Compound, System, Functional, Remark, "Log10 of the net rate per site in s⁻¹, ignoring competing reactions (150 °C)", "Log10 of the net rate per site in s⁻¹, ignoring competing reactions (250 °C)", "Log10 of the net rate per site in s⁻¹, ignoring competing reactions (350 °C)"
clean TiN(100), "reaction Mo(PhEt)2 → C16H19Mo* + H* (by C-H scission, on the surface's metal atoms; Mo(PhEt)2 = bis(ethylbenzene)molybdenum) at a full inhibitor layer of aniline (bound by aniline → C6H6N* + ½ H2; 4.5 per nm²), 1.78 nm² cell, gas at 10 Pa", transition-state theory on optB88-vdW//r2SCAN+rVV10, "not checked against measurements; a structure isn't fully relaxed; from a constrained structure, not a true saddle; the final products' energy is unknown; with estimated vibrations", -42.5, -34.7, -29.4
a-HfO2 with a surface OH coverage of 6.7 per nm², "reaction O-H* + Hf(NMe2)4 → O-Hf(NMe2)3* + HNMe2 (Hf(NMe2)4 = tetrakis(dimethylamido)hafnium) at a full inhibitor layer of 3-hexyne (bound by hexyne + H* → C6H11*; 2.5 per nm²), less one molecule per cell,, 1.19 nm² cell, gas at 10 Pa", transition-state theory on optB88-vdW//r2SCAN+rVV10, not checked against measurements; one patch of a glass that a learned potential made; with estimated vibrations, 3.9, 2.2, 0.7